First-principles data

Q: What does DFT (PBE) give for the (112̄0) delta-AuSn surface (4.3 Å film) (remark: doubtful: it includes the strain energy of another functional's geometry)?
A: The surface energy is 0.53 J/m².

Q: What does DFT (PBE) give for a neutral Cu antisite on the Cd site (Cu_{Cd}) in half-Heusler CdCuSb (24-atom cell)?
A: The mean outward shift of the defect site's first shell of neighbours is -0.106 Å and the largest shift of a host atom is 0.106 Å.